Simulation summary

[DFT-r2SCAN] Ti3Te (space group P2_1/m, no. 11): Ti 3d PDOS at E_F (states/eV/Ti atom) = 0.75, Te 5s PDOS at E_F (states/eV/Te atom) = 0.010, Te 5p PDOS at E_F (states/eV/Te atom) = 0.055
[DFT-HSE06] CeAg2Rb3Cl9 (space group P-3m1, no. 164): calculated energy band gap = 0.99 eV
[DFT-r2SCAN] Pd2Ca2Sr (space group P4/mbm, no. 127): unsigned quadrupole coupling constant (QCC) of Ca = 2.69 MHz, frequency of the uppermost Ca NQR line = 0.577 MHz, V_zz at the Pd nucleus = -7.28 ×10²¹ V/m², palladium electric field gradient (EFG) asymmetry parameter = 0.79, unsigned quadrupole coupling constant (QCC) of Pd = 116 MHz, frequency of the uppermost Pd NQR line = 31.8 MHz
[DFT-r2SCAN] AlZnCo2 (space group P4/mmm, no. 123): volume per atom = 11.6 Å³/atom
[DFT-r2SCAN] CaLa2Ir9 (space group R-3m): average Bader charge of Ca = 1.45 e, average Bader charge of La = 1.54 e, average Bader charge of Ir = -0.50 e
[r²SCAN+rVV10] Ti4MnTe8 (space group R-3m, no. 166): magnitude of the Mn spin magnetic moment with spin-orbit coupling = 4.36 μ_B, net μ_spin (SOC) = 6.89 μB per formula unit
[DFT-r2SCAN] SnIr5Mg2Si2 (space group P4/mbm, no. 127): ε_2 at 0.5 eV excluding the intraband (Drude) term = 95, ε_2 at 0.75 eV excluding the intraband (Drude) term = 34, ε_2 at 1 eV excluding the intraband (Drude) term = 27, ε_2 at 1.25 eV excluding the intraband (Drude) term = 25, ε_2 at 1.5 eV excluding the intraband (Drude) term = 20, ε_2 at 2 eV excluding the intraband (Drude) term = 13
[DFT-r2SCAN] GaZn2Au2Sc (space group P-3m1, no. 164): shear modulus of elasticity = 13.6 GPa, Young's modulus E = 39.1 GPa, ν = 0.44, density = 10.5 g cm⁻³, bulk modulus under hydrostatic loading = 103 GPa, universal elastic anisotropy (A_U) = 28
[DFT-r2SCAN] La2Ge3Si (space group Pmm2, no. 25): resistivity × MFP, worst axis = 25.1 ×10⁻¹⁶ Ω m²
[r²SCAN+U] Cu2NbV3P6O24 (space group P1, no. 1): magnetization M = 0.11 μB/atom
[DFT-r2SCAN] ZnNiNb2 (space group P4/mmm, no. 123): resistivity × MFP, worst axis = 16.1 ×10⁻¹⁶ Ω m²
[r²SCAN+SOC] Sr2InGaTe5 (space group Cmc21): spin splitting ΔE_VB = 0.00 meV, spin splitting of the conduction band = 22 meV, SOC-induced spin-splitting parameter α (conduction band) = 0.72 eV Å
[r²SCAN+rVV10] Bi4Al2Sr3 (space group C2/c, no. 15): splitting of the top two valence bands = 0.53 eV
[r²SCAN+rVV10] VZrS4 (space group C2/m, no. 12): slope of ln(magnetic moment) vs. ln(volume) = 0.01, bulk modulus under hydrostatic loading = 31.3 GPa
[DFT-r2SCAN] Al2IrV (space group P4/mmm, no. 123): unsigned quadrupole coupling constant (QCC) of Al = 1.93 MHz, frequency of the uppermost Al NQR line = 0.578 MHz
[DFT-r2SCAN] Li6WAs4 (space group P63mc): volume per atom = 19.2 Å³/atom